DFT results

| Compound | Symmetry | Theory | ΔHf [eV atom⁻¹] |
|---|---|---|---|
| K2RbLaI6 | No. 146 | DFT (PBEsol) | -1.7 |
| Ti3Ir2In3 | P-62m | DFT (PBEsol) | -0.5 |
| Mg5Y | P4/mmm | MACE-MPA-0 (machine-learned potential) | 0.0 |
| Hf2Zr4Ga3O3 | No. 1 | DFT (PBEsol) | -1.5 |